DFT results

| formula | theory | remark | result |
|---|---|---|---|
| Mo(110) under 3% of biaxial compression | GGA-PBEsol | - | electron work function 4.84 eV |
| gas-phase dissociation MgEt(NH2) → Mg(NH2) + C2H5 | PBE0-D3(BJ)//ωB97X-D3(BJ) | not checked against measurements | dissociation energy at 0 K 2.25 eV |